Relaxed structures from a DFT study of an N vacancy near the interface of SiO2 on the polar faces of Al0.25Ga0.75N

They can include metastable forms and reference structures, such as a clean host or a free molecule. Learned potentials proposed many of the starting structures, and made any amorphous part.

A periodic cell (Al20Ga59H6N74O73Si33, charge -1), relaxed in HSE06:
265
Lattice="11.4786 0 0 -0.4415 11.4701 0 0.8757 -0.6175 24.9292" pbc="T T T"
N 2.282 8.825 0.429
N 8.472 7.172 0.493
N 4.596 11.045 0.58
N 9.375 4.145 0.67
N 6.218 4.875 0.73
N 3.274 5.699 0.703
N 0.138 6.431 0.686
N 5.404 7.911 0.678
N 1.009 3.376 0.836
N 10.733 9.548 0.828
N 7.752 10.304 0.833
N 1.853 0.396 0.852
N 10.344 1.124 0.922
N 7.194 1.888 0.857
N 4.106 2.677 0.942
Ga 8.002 5.392 1.246
Ga 10.272 7.697 1.226
Ga 4.071 9.278 1.207
Ga 6.764 0.07 1.347
Ga 3.716 0.831 1.308
Ga 11.128 4.683 1.324
Ga 1.899 7.014 1.251
Ga 7.191 8.496 1.307
Al 1.03 10.046 1.27
Ga 8.979 2.381 1.396
Ga 2.762 3.957 1.415
Al 4.995 6.152 1.369
Al 9.46 10.84 1.416
Al 0.567 1.639 1.451
Ga 5.879 3.154 1.492
N 7.995 5.426 3.227
N 1.941 6.989 3.233
N 10.239 7.697 3.194
N 7.121 8.464 3.243
N 4.074 9.204 3.2
N 1.07 9.961 3.182
N 6.735 0.071 3.287
N 3.693 0.835 3.27
N 0.595 1.627 3.308
N 8.931 2.389 3.331
N 2.777 3.977 3.342
N 11.134 4.671 3.264
N 4.973 6.194 3.265
N 9.406 10.775 3.284
N 5.871 3.185 3.397
Ga 10.744 9.481 3.838
Ga 1.919 0.308 3.867
Ga 10.283 1.108 3.902
Ga 4.087 2.634 3.946
Ga 1 3.424 3.933
Ga 9.356 4.19 3.914
Al 6.281 4.948 3.921
Al 3.228 5.723 3.903
Ga 0.132 6.459 3.859
Ga 8.474 7.198 3.877
Al 5.385 7.963 3.858
Al 2.351 8.733 3.865
Ga 7.62 10.255 3.898
Ga 4.535 10.998 3.909
Ga 7.168 1.856 3.965
N 1.899 0.317 5.804
N 10.263 1.096 5.825
N 6.276 4.933 5.811
N 3.19 5.719 5.8
N 0.146 6.426 5.822
N 8.472 7.214 5.818
N 5.367 7.994 5.762
N 2.364 8.705 5.782
N 10.721 9.485 5.775
N 7.569 10.284 5.842
N 7.137 1.815 5.892
N 4.07 2.619 5.875
N 0.959 3.433 5.855
N 9.397 4.192 5.852
N 4.549 10.979 5.863
Ga 0.563 1.609 6.427
Ga 8.926 2.377 6.446
Al 11.139 4.673 6.44
Al 1.888 6.949 6.407
Ga 10.253 7.708 6.422
Al 4.098 9.226 6.439
Ga 1.009 9.998 6.413
Ga 9.375 10.765 6.405
Al 6.711 0.06 6.469
Ga 3.663 0.817 6.493
Ga 5.838 3.151 6.526
Ga 2.747 3.921 6.478
Ga 8.028 5.433 6.508
Ga 4.965 6.211 6.499
Ga 7.129 8.48 6.475
N 0.579 1.575 8.342
N 11.126 4.647 8.318
N 1.887 6.925 8.304
N 4.129 9.199 8.35
N 9.362 10.755 8.326
N 6.691 0.071 8.353
N 3.635 0.838 8.44
N 8.908 2.366 8.357
N 2.776 3.87 8.411
N 10.21 7.719 8.355
N 7.083 8.448 8.426
N 0.997 10.043 8.357
N 5.801 3.175 8.476
N 7.974 5.407 8.451
N 5.01 6.199 8.477
Ga 10.253 1.086 8.927
Ga 0.072 6.44 8.92
Ga 2.331 8.729 8.88
Al 1.879 0.352 8.975
Ga 7.15 1.846 9.043
Ga 0.98 3.366 9.015
Ga 9.358 4.141 9.012
Ga 3.23 5.646 9.049
Ga 10.675 9.498 8.973
Ga 7.584 10.261 8.978
Ga 4.518 11.004 9.043
Al 4.056 2.609 9.079
Ga 8.452 7.2 9.083
Al 5.377 7.959 9.124
Al 6.265 4.907 9.155
N 1.741 0.337 10.8
N 10.194 1.114 10.823
N 11.587 6.481 10.836
N 2.29 8.711 10.831
N 4.031 2.675 10.907
N 0.927 3.298 10.948
N 9.374 4.095 10.926
N 7.632 10.257 10.871
N 7.195 1.824 10.972
N 3.151 5.731 11.025
N 8.473 7.203 11.02
N 10.672 9.505 10.95
O 4.639 10.779 10.969
N 6.283 4.907 11.111
N 5.314 7.992 11.074
Al 1.822 6.963 11.195
Ga 0.985 10.054 11.221
Ga 9.36 10.82 11.447
Al 0.464 1.509 11.451
Al 8.944 2.353 11.52
Ga 11.155 4.657 11.503
Ga 5.779 3.037 11.585
Ga 7.156 8.514 11.617
Ga 2.699 3.861 11.656
Ga 8.114 5.388 11.691
Ga 10.256 7.71 11.691
Al 3.946 9.218 11.659
Ga 6.807 0.075 11.787
Ga 4.935 6.184 11.812
Ga 3.466 1.006 12.268
O 11.649 0.977 13.087
O 5.577 2.176 13.214
O 9.248 2.187 13.225
H 2.609 3.906 13.187
O 11.381 5.184 13.224
H 10.463 7.873 13.207
O 3.112 9.172 13.221
O 8.712 5.345 13.408
O 7.345 8.991 13.388
O 8.988 11.108 13.589
O 4.942 6.2 13.66
Si 7.345 10.555 13.762
Si 10.26 1.127 13.878
Si 10.112 5.286 14.194
Si 5.379 2.528 14.756
Si 3.217 9.273 14.835
O 6.479 3.691 15.016
O 4.191 10.537 15.041
O 3.85 2.952 15.058
Si 4.342 6.403 15.139
O 10.242 4.041 15.22
O 10.186 6.579 15.213
O 3.033 5.422 15.315
O 6.827 10.786 15.28
O 10.684 1.498 15.401
O 3.845 7.913 15.378
O 1.261 3.306 15.647
O 1.863 9.466 15.744
O 5.705 1.32 15.782
Si 2.769 3.893 15.792
Si 5.815 -0.274 15.895
Si 11.176 2.968 15.946
O 7.959 5.561 16.121
Si 7.32 4.069 16.316
O 5.351 6.249 16.43
Si 9.107 6.692 16.39
O 8.695 8.269 16.57
O 10.943 9.697 16.693
O 8.355 2.929 16.799
Si 1.011 9.39 17.124
O 3.115 3.859 17.358
Si 9.501 9.413 17.393
O 5.164 10.666 17.398
O 10.831 3.013 17.545
O 6.264 4.131 17.552
O 8.585 10.729 17.681
Si 5.803 5.645 17.872
O 9.671 6.279 17.855
O 1.097 7.958 17.933
Si 9.306 2.928 18.116
O 1.525 10.542 18.175
Si 3.228 4.634 18.747
O 7.103 6.263 18.675
O 4.525 5.609 18.85
O 1.933 5.58 18.945
O 9.907 8.914 18.883
Si 5.513 -0.391 18.955
Si 8.57 0.063 19.042
O 9.117 1.571 18.955
Si 8.641 5.776 19.003
O 4.558 0.912 19.113
O 8.862 4.167 19.079
O 7.002 0.072 19.327
Si 1.48 7.095 19.271
Si 1.766 -0.374 19.695
O 3.409 3.431 19.793
O 4.571 9.769 19.797
O 2.151 1.178 19.907
O 2.733 7.847 19.956
Si 3.624 1.861 20.054
O 11.278 10.861 20.131
Si 10.048 9.833 20.209
O 11.733 6.898 20.341
O 8.753 10.77 20.332
O 9.086 6.456 20.39
Si 3.367 9.136 20.692
O 2.233 10.283 20.752
Si 10.347 7.133 21.132
O 10.199 8.728 21.357
O 4.348 1.895 21.493
O 5.769 -0.263 22.106
O 3.666 8.672 22.229
Si 5.233 1.157 22.597
O 10.207 6.495 22.654
O 5.353 4.194 23.212
O 1.584 7.295 23.218
O 6.156 8.624 23.164
O 11.484 4.246 23.28
O 2.754 4.7 23.326
O 6.426 1.935 23.371
O 10.184 1.908 23.368
O 8.775 4.097 23.361
O 7.42 6.256 23.388
O 1.528 0.86 23.494
O 4.685 6.601 23.529
O 8.734 8.33 23.538
Si 2.71 8.375 23.529
Ga 6.003 10.358 23.534
O 8.186 -0.571 23.568
O 2.009 9.855 23.646
O 10.317 10.346 23.639
O 4.103 0.661 23.726
Ga 7.013 3.711 23.716
Ga 1.185 5.561 23.665
Si 8.973 6.752 23.685
Si 10.198 3.451 23.784
Si 4.202 5.07 23.832
Si 6.158 7.22 23.832
Ga 11.263 0.589 23.877
Si 2.701 -0.066 24.026
Si 8.844 9.849 23.999
H 1.912 2.738 24.743
H 11.556 9.026 24.738
H 8.029 1.238 24.763
H 5.077 2.096 24.86

A periodic cell (Al20Ga59H6N74O73Si33, charge -1), relaxed in HSE06:
265
Lattice="11.4786 0 0 -0.4415 11.4701 0 0.8757 -0.6175 24.9292" pbc="T T T"
N 2.272 8.85 0.423
N 8.464 7.196 0.503
N 4.592 11.07 0.565
N 9.368 4.172 0.664
N 6.212 4.909 0.717
N 3.267 5.732 0.693
N 0.128 6.458 0.685
N 5.399 7.942 0.668
N 1.843 0.426 0.844
N 7.191 1.918 0.839
N 0.997 3.409 0.822
N 10.722 9.573 0.82
N 7.753 10.331 0.825
N 10.337 1.147 0.906
N 4.098 2.712 0.924
Ga 7.996 5.418 1.248
Ga 1.889 7.042 1.247
Ga 10.265 7.725 1.229
Ga 4.064 9.306 1.195
Ga 6.762 0.1 1.325
Ga 3.711 0.863 1.283
Ga 11.118 4.712 1.324
Ga 7.186 8.526 1.303
Al 1.018 10.073 1.256
Al 0.555 1.672 1.433
Ga 8.976 2.407 1.385
Ga 2.75 3.991 1.399
Al 4.989 6.184 1.358
Al 9.456 10.868 1.416
Ga 5.877 3.186 1.47
N 3.684 0.877 3.247
N 7.995 5.462 3.227
N 1.934 7.026 3.226
N 10.235 7.732 3.198
N 7.119 8.497 3.237
N 4.068 9.236 3.184
N 1.06 9.99 3.163
N 6.736 0.108 3.265
N 0.58 1.67 3.289
N 8.932 2.426 3.319
N 2.764 4.023 3.323
N 11.128 4.708 3.264
N 4.969 6.231 3.255
N 9.405 10.81 3.281
N 5.876 3.228 3.372
Ga 1.899 0.341 3.825
Al 5.383 8.001 3.849
Ga 10.739 9.515 3.841
Ga 10.277 1.143 3.901
Ga 7.167 1.894 3.941
Ga 4.086 2.688 3.9
Ga 0.994 3.459 3.925
Ga 9.352 4.223 3.916
Al 6.279 4.989 3.912
Al 3.224 5.766 3.894
Ga 0.13 6.495 3.861
Ga 8.47 7.235 3.881
Al 2.345 8.771 3.852
Ga 7.615 10.29 3.887
Ga 4.532 11.036 3.874
N 5.369 8.038 5.75
N 1.861 0.346 5.751
N 10.254 1.133 5.827
N 4.079 2.699 5.817
N 6.279 4.985 5.804
N 3.19 5.775 5.792
N 0.149 6.465 5.827
N 8.47 7.255 5.824
N 2.359 8.752 5.768
N 10.715 9.521 5.783
N 7.564 10.319 5.827
N 4.541 11.028 5.817
N 7.14 1.86 5.864
N 0.958 3.468 5.851
N 9.399 4.228 5.858
Al 6.705 0.105 6.436
Ga 3.634 0.885 6.364
Ga 0.557 1.643 6.416
Al 11.142 4.712 6.443
Al 1.892 7.002 6.411
Ga 10.253 7.742 6.427
Al 4.098 9.278 6.417
Ga 1.008 10.036 6.404
Ga 9.361 10.8 6.41
Ga 8.918 2.411 6.452
Ga 5.85 3.196 6.49
Ga 2.749 3.976 6.45
Ga 8.03 5.473 6.509
Ga 4.966 6.264 6.499
Ga 7.124 8.524 6.482
N 3.54 0.985 8.239
N 6.695 0.122 8.3
N 0.562 1.608 8.346
N 11.14 4.687 8.326
N 1.897 6.99 8.312
N 4.139 9.252 8.309
N 9.345 10.786 8.336
N 8.904 2.398 8.369
N 5.824 3.224 8.447
N 2.778 3.95 8.391
N 10.219 7.749 8.364
N 7.083 8.491 8.439
N 1.001 10.084 8.366
N 7.985 5.445 8.456
N 5.018 6.255 8.488
Al 1.888 0.398 8.893
Ga 10.245 1.115 8.927
Al 4.068 2.673 8.937
Ga 0.096 6.484 8.936
Ga 2.375 8.789 8.905
Ga 0.995 3.403 9.001
Ga 9.368 4.173 9.011
Ga 10.67 9.532 8.96
Ga 7.543 10.318 8.997
Ga 4.462 11.133 9
Ga 7.143 1.856 9.063
Al 6.273 4.951 9.142
Ga 3.233 5.712 9.051
Ga 8.453 7.241 9.087
Al 5.365 8.033 9.137
N 1.934 0.36 10.816
N 10.282 1.116 10.828
N 4.081 2.588 10.803
N 0.978 3.305 10.944
N 9.412 4.108 10.927
N 0.147 6.509 10.857
N 2.342 8.746 10.869
N 10.694 9.55 10.943
N 7.588 10.314 10.901
Ga 3.926 0.63 11.02
N 7.239 1.835 11.012
N 3.172 5.72 11.039
N 8.486 7.226 11.027
N 6.283 4.915 11.112
N 5.308 8.053 11.112
Ga 1.011 10.059 11.197
Al 1.864 6.989 11.258
Ga 9.345 10.837 11.434
Al 0.557 1.522 11.465
Al 9.007 2.356 11.527
Ga 11.194 4.675 11.5
Ga 5.813 3.039 11.576
Ga 2.756 3.802 11.634
Ga 7.166 8.553 11.631
Ga 8.136 5.398 11.685
Ga 10.275 7.735 11.696
Ga 4.949 6.211 11.823
Al 3.941 9.189 11.914
Ga 6.817 0.151 12.038
O 4.519 10.873 12.109
O 11.757 0.95 13.086
O 5.504 2.105 13.154
O 9.349 2.142 13.219
H 2.796 3.793 13.162
O 11.395 5.159 13.235
H 10.484 7.893 13.212
O 8.719 5.291 13.404
O 2.946 8.851 13.352
O 7.443 8.985 13.397
O 4.965 6.257 13.676
O 9.109 11.061 13.655
Si 7.462 10.532 13.846
Si 10.359 1.082 13.88
Si 10.117 5.237 14.198
Si 5.355 2.402 14.716
Si 3.159 9.102 14.937
O 6.461 3.559 15.013
O 4.201 10.331 15.025
O 3.834 2.802 15.083
O 10.255 3.988 15.221
Si 4.358 6.328 15.166
O 10.166 6.528 15.22
O 3.086 5.298 15.258
O 10.748 1.448 15.408
O 6.858 10.635 15.353
O 3.784 7.777 15.563
O 5.7 1.158 15.679
O 1.271 3.261 15.653
Si 2.791 3.8 15.792
O 1.827 9.41 15.824
Si 5.365 11.041 15.873
Si 11.192 2.926 15.958
O 7.958 5.452 16.115
Si 7.308 3.963 16.309
O 5.389 6.131 16.429
Si 9.084 6.605 16.398
O 8.65 8.175 16.597
O 10.888 9.624 16.707
O 8.36 2.837 16.793
Si 0.947 9.345 17.178
O 3.125 3.813 17.359
Si 9.45 9.332 17.409
O 5.098 10.603 17.397
O 10.833 2.96 17.553
O 6.266 4.025 17.559
O 8.532 10.647 17.69
Si 5.815 5.543 17.883
O 9.667 6.191 17.856
O 1.053 7.924 17.993
Si 9.307 2.848 18.116
O 1.44 10.521 18.206
Si 3.216 4.59 18.748
O 7.11 6.165 18.686
Si 5.463 -0.419 18.944
O 9.124 1.488 18.949
O 1.93 5.547 18.938
O 4.533 5.537 18.855
O 9.872 8.854 18.901
Si 8.526 -0.001 19.039
Si 8.649 5.688 19.014
O 4.501 0.88 19.103
O 8.861 4.078 19.087
O 6.954 0.059 19.296
Si 1.473 7.049 19.305
Si 1.699 -0.409 19.73
O 3.35 3.389 19.799
O 4.53 9.755 19.811
O 2.108 1.136 19.954
O 2.735 7.794 19.984
Si 3.582 1.824 20.062
Si 9.995 9.783 20.223
O 11.209 10.835 20.168
O 8.679 10.693 20.336
O 9.098 6.374 20.398
O 11.738 6.839 20.384
Si 3.336 9.108 20.703
O 2.171 10.222 20.761
Si 10.338 7.082 21.146
O 10.171 8.675 21.362
O 4.334 1.884 21.484
O 5.773 -0.249 22.095
O 3.654 8.681 22.245
Si 5.233 1.166 22.589
O 10.197 6.48 22.678
O 6.162 8.64 23.141
O 5.339 4.208 23.206
O 1.562 7.319 23.224
O 11.489 4.25 23.277
O 2.745 4.731 23.319
O 10.174 1.925 23.365
O 6.421 1.957 23.356
O 8.77 4.111 23.352
O 7.415 6.27 23.389
O 1.524 0.884 23.48
O 4.686 6.621 23.52
O 8.733 8.343 23.545
Si 2.691 8.395 23.537
Ga 6.002 10.371 23.522
O 8.184 -0.555 23.561
O 1.992 9.876 23.649
O 10.313 10.364 23.61
O 4.104 0.667 23.721
Ga 7.006 3.737 23.703
Ga 1.172 5.581 23.664
Si 8.965 6.765 23.698
Si 10.192 3.469 23.779
Si 4.195 5.095 23.824
Si 6.155 7.242 23.823
Ga 11.258 0.605 23.86
Si 2.693 -0.044 24.019
Si 8.845 9.867 23.991
H 8.033 1.269 24.745
H 1.894 2.779 24.728
H 11.538 9.049 24.731
H 5.067 2.139 24.842

A periodic cell (Al20Ga59H6N74O73Si33, charge -2, net moment 1 μB), relaxed in HSE06:
265
Lattice="11.4786 0 0 -0.4415 11.4701 0 0.8757 -0.6175 24.9292" pbc="T T T"
N 2.333 8.809 0.428
N 8.509 7.148 0.494
N 4.644 11.041 0.572
N 9.431 4.131 0.661
N 6.264 4.862 0.722
N 3.322 5.684 0.697
N 0.188 6.416 0.683
N 5.44 7.906 0.676
N 1.913 0.396 0.841
N 7.252 1.879 0.847
N 1.062 3.365 0.828
N 10.782 9.533 0.821
N 7.804 10.306 0.849
N 10.401 1.109 0.909
N 4.161 2.66 0.92
Ga 8.053 5.371 1.248
Ga 10.324 7.682 1.227
Ga 4.118 9.275 1.212
Ga 6.812 0.065 1.35
Ga 3.77 0.821 1.314
Ga 11.184 4.67 1.328
Ga 1.95 7.002 1.255
Ga 7.239 8.489 1.306
Al 1.083 10.04 1.256
Al 0.622 1.628 1.446
Ga 9.041 2.367 1.395
Ga 2.818 3.939 1.411
Al 5.045 6.141 1.363
Al 9.519 10.829 1.421
Ga 5.931 3.14 1.482
N 8.069 5.409 3.221
N 2.01 6.976 3.225
N 10.314 7.683 3.189
N 7.196 8.448 3.237
N 4.144 9.194 3.194
N 1.142 9.949 3.165
N 6.806 0.059 3.284
N 3.761 0.822 3.265
N 0.664 1.613 3.3
N 9.01 2.374 3.325
N 2.845 3.961 3.333
N 11.207 4.657 3.262
N 5.041 6.179 3.255
N 9.488 10.762 3.282
N 5.939 3.17 3.382
Al 5.459 7.95 3.85
Ga 10.823 9.466 3.846
Ga 1.986 0.291 3.869
Ga 10.361 1.091 3.916
Ga 4.157 2.62 3.946
Ga 1.07 3.405 3.94
Ga 9.433 4.174 3.92
Al 6.355 4.933 3.912
Al 3.295 5.709 3.9
Ga 0.205 6.445 3.871
Ga 8.554 7.182 3.879
Al 2.421 8.722 3.862
Ga 7.702 10.243 3.892
Ga 4.606 10.987 3.912
Ga 7.244 1.848 3.956
N 5.462 7.977 5.742
N 1.981 0.295 5.796
N 10.358 1.076 5.834
N 6.369 4.914 5.792
N 3.27 5.705 5.789
N 0.239 6.41 5.827
N 8.577 7.196 5.813
N 2.453 8.69 5.766
N 10.824 9.466 5.776
N 7.678 10.269 5.826
N 7.233 1.806 5.872
N 4.152 2.603 5.867
N 1.041 3.409 5.856
N 9.492 4.175 5.851
N 4.64 10.965 5.856
Al 6.82 0.046 6.441
Al 1.981 6.945 6.424
Al 4.185 9.203 6.427
Ga 1.11 9.979 6.443
Ga 9.487 10.739 6.431
Ga 3.735 0.798 6.493
Ga 0.66 1.583 6.459
Ga 9.021 2.359 6.453
Ga 5.927 3.133 6.512
Ga 2.827 3.908 6.478
Al 11.233 4.659 6.457
Ga 8.12 5.417 6.506
Ga 5.053 6.19 6.477
Ga 10.357 7.699 6.452
Ga 7.231 8.465 6.454
N 6.836 0.059 8.304
N 11.234 4.634 8.331
N 1.997 6.929 8.314
N 4.242 9.168 8.317
N 9.508 10.722 8.349
N 3.718 0.811 8.429
N 0.694 1.541 8.371
N 9.018 2.348 8.358
N 2.861 3.854 8.399
N 8.076 5.39 8.44
N 5.11 6.167 8.432
N 10.344 7.713 8.38
N 7.214 8.432 8.386
N 1.13 10.019 8.37
N 5.898 3.151 8.451
Ga 10.362 1.065 8.947
Ga 4.648 10.991 8.945
Ga 7.251 1.828 9.032
Al 4.144 2.586 9.046
Ga 1.075 3.337 9.046
Ga 9.464 4.127 9.017
Ga 3.328 5.633 9.036
Ga 0.198 6.426 8.958
Ga 2.456 8.734 8.968
Ga 7.712 10.239 8.964
Al 1.976 0.296 9.069
Al 6.359 4.887 9.132
Ga 8.576 7.188 9.073
Al 5.511 7.925 9.062
Ga 10.855 9.486 9.069
N 10.282 1.096 10.84
O 4.854 10.787 10.801
N 1.808 0.27 10.888
N 4.106 2.647 10.858
N 9.473 4.079 10.925
N 0.259 6.461 10.878
N 2.509 8.704 10.914
N 7.781 10.227 10.853
N 7.281 1.811 10.956
N 1.006 3.267 10.979
N 3.262 5.694 10.994
N 8.615 7.173 10.997
N 5.519 7.919 10.967
N 10.872 9.487 11.033
N 6.368 4.877 11.075
Al 1.981 6.97 11.221
Ga 9.512 10.773 11.409
Al 0.543 1.467 11.521
Al 9.021 2.337 11.518
Ga 11.251 4.645 11.536
Ga 5.848 3.015 11.551
Ga 2.8 3.83 11.634
Ga 8.19 5.371 11.646
Ga 7.304 8.479 11.593
Al 4.258 9.233 11.578
Ga 6.915 0.036 11.736
Ga 10.388 7.698 11.712
Ga 1.21 10.019 11.704
Ga 5.032 6.171 11.771
Ga 3.574 0.907 12.16
O 11.616 0.956 13.153
O 5.508 2.201 13.169
O 9.25 2.187 13.228
H 2.7 3.908 13.161
H 10.488 7.788 13.238
O 11.33 5.144 13.278
O 8.647 5.323 13.399
O 7.452 8.953 13.364
O 1.673 9.624 13.459
O 4.909 6.159 13.621
Si 7.314 10.511 13.755
O 8.927 11.12 13.764
Si 10.213 1.111 13.93
Si 10.034 5.298 14.201
Si 5.233 2.515 14.701
O 3.328 7.913 14.719
Si 2.661 9.391 14.696
O 3.881 10.469 14.815
O 6.322 3.691 14.96
Si 4.091 6.512 14.962
O 3.712 2.946 15.068
O 2.889 5.425 15.232
O 10.057 6.614 15.204
O 6.54 10.643 15.183
O 10.106 4.091 15.277
O 10.588 1.536 15.458
Si 5.506 -0.375 15.707
O 5.505 1.235 15.652
O 1.119 3.34 15.698
Si 2.638 3.919 15.771
Si 11.032 3.012 15.997
O 7.732 5.703 16.021
O 1.845 9.508 16.096
Si 7.11 4.206 16.233
Si 8.937 6.768 16.333
O 5.005 6.592 16.369
O 8.568 8.352 16.542
O 10.82 9.761 16.712
O 8.122 3.082 16.789
O 4.808 10.618 17.239
O 2.964 3.946 17.345
Si 0.826 9.43 17.301
O 5.976 4.356 17.384
Si 9.363 9.499 17.368
O 10.608 3.073 17.587
O 8.443 10.818 17.607
Si 5.541 5.867 17.744
O 9.443 6.325 17.814
O 0.87 7.961 18.03
Si 9.06 3.029 18.105
O 1.254 10.566 18.398
O 6.87 6.414 18.576
Si 3.083 4.684 18.748
Si 5.256 -0.404 18.786
O 4.32 5.738 18.796
Si 8.344 0.12 18.949
O 8.81 1.658 18.911
O 9.772 9.049 18.88
O 4.338 0.924 19.001
O 1.758 5.575 19.033
Si 8.383 5.873 18.953
O 6.765 0.023 19.127
O 8.584 4.26 19.072
Si 1.294 7.094 19.334
O 4.334 9.803 19.714
O 3.326 3.454 19.766
Si 1.576 -0.329 19.905
Si 3.531 1.881 20.044
O 2.535 7.864 20.019
O 2.04 1.211 20.083
Si 9.834 9.929 20.238
O 8.842 6.542 20.346
O 8.531 10.867 20.264
O 11.523 6.926 20.366
O 11.085 10.941 20.374
Si 3.216 9.154 20.702
O 2.082 10.292 20.901
Si 10.119 7.178 21.099
O 9.917 8.767 21.342
O 4.399 1.888 21.408
O 5.809 -0.274 22.076
O 3.658 8.669 22.2
Si 5.262 1.152 22.538
O 10.095 6.488 22.592
O 5.384 4.198 23.198
O 1.611 7.286 23.226
O 6.144 8.62 23.158
O 6.45 1.934 23.32
O 11.49 4.281 23.256
O 2.785 4.675 23.326
O 10.245 1.904 23.355
O 8.803 4.077 23.364
O 7.404 6.232 23.397
O 1.563 0.834 23.478
O 4.685 6.602 23.53
Si 2.75 8.355 23.532
Ga 6.032 10.362 23.52
O 8.702 8.309 23.609
O 10.345 10.319 23.632
O 7.78 10.884 23.565
O 4.13 0.665 23.67
Ga 7.04 3.7 23.706
Ga 1.224 5.551 23.664
Si 8.951 6.727 23.705
O 2.051 9.834 23.682
Si 10.236 3.446 23.777
Si 4.23 5.059 23.832
Si 6.16 7.22 23.836
Ga 11.301 0.564 23.867
Si 2.747 -0.076 24.015
Si 8.874 9.836 24.018
H 1.966 2.728 24.735
H 11.603 9.009 24.732
H 8.095 1.224 24.753
H 5.126 2.069 24.837
